First-principles data

At the DLPNO-CCSD(T)/CBS//B3LYP-D4 plus ωB97M-V/SMD solvation level, the aqueous cleavage of the Si-N bond of SiF3-NHSiH3 (a cluster model of silicon nitride) by NH2OH (by its O) (3 added explicit waters, c(etchant) = 1 mol/L, along the associative path) (remark: this method missed its lab check) shows a reactant-complex free energy at 25 °C, referenced to the free reactants of 28.2 kJ mol⁻¹, a relative free energy ΔG of the adduct IM1 at 25 °C (separated reactants taken as zero) of 23.3 kJ mol⁻¹, a relative Gibbs energy of TS2 (hydrogen transfer, 25 °C, separated reactants as zero) of 39.2 kJ mol⁻¹, a second-intermediate free energy referenced to the free reactants (adduct, 25 °C) of -10.2 kJ mol⁻¹, a free energy of the Si–O bond-forming transition state TS3 relative to the isolated reactants at 25 °C of 27.0 kJ mol⁻¹ and a Gibbs energy of the third reaction intermediate (adduct) minus the summed Gibbs energies of the individual reactants at 25 °C of 17.0 kJ mol⁻¹.
At the ωB97M-V/C-PCM//B3LYP-D4 level, H3O⁺-mediated acid hydrolysis of Si(OH)2F-F at the silicon–fluorine bond in aqueous media (3 added explicit waters, c(etchant) = 1 mol/L, along the associative path) (remark: this method missed its lab check; probably too high, as the hydronium must stay beside the bond) shows a reactant-complex free energy at 25 °C, referenced to the free reactants of 39.9 kJ mol⁻¹, an activation free energy from the separated reactants to the first transition state (Si–O bond formation) at 25 °C of 66.1 kJ mol⁻¹, a relative free energy ΔG of the adduct IM1 at 25 °C (separated reactants taken as zero) of 57.9 kJ mol⁻¹, a ΔG‡ of TS2 (2 H transfers) measured from the separated reactants at 25 °C of 115.5 kJ mol⁻¹, a second-intermediate free energy referenced to the free reactants (adduct, 25 °C) of 76.5 kJ mol⁻¹ and a Gibbs free energy change from the isolated reactants to the third transition state (coupled Si-F cleavage and H transfer) at 25 °C of 101.1 kJ mol⁻¹.